{"compound": "LaZnAl", "space_group": "Imm2", "method": "DFT-r2SCAN", "remark": "doubtful", "phonon-limited resistivity at 300 K [μΩ cm]": 61.8}
{"compound": "Ca3ZnAl3Ge2", "space_group": "P-62m", "method": "DFT-PBEsol", "phonon-limited resistivity at 300 K [μΩ cm]": 42.9}
{"compound": "HfTiRh6", "space_group": "P4/mmm", "method": "DFT-r2SCAN", "phonon-limited resistivity at 300 K [μΩ cm]": 13.9}
{"compound": "La2ScZn", "space_group": "P4mm", "method": "DFT-PBEsol", "remark": "doubtful", "phonon-limited resistivity at 300 K [μΩ cm]": 101.6}
{"compound": "ScPd5As", "space_group": "P4/mmm", "method": "DFT-PBEsol", "phonon-limited resistivity at 300 K [μΩ cm]": 17.1}
{"compound": "W2AgRh", "space_group": "Pmm2", "method": "DFT-PBEsol", "phonon-limited resistivity at 300 K [μΩ cm]": 25.2}
{"compound": "Mg2Pt4Pd2B", "space_group": "I4/mmm", "method": "DFT-r2SCAN", "phonon-limited resistivity at 300 K [μΩ cm]": 13.8}
{"compound": "NbMo3", "space_group": "Immm", "method": "DFT-PBEsol", "phonon-limited resistivity at 300 K [μΩ cm]": 4.6}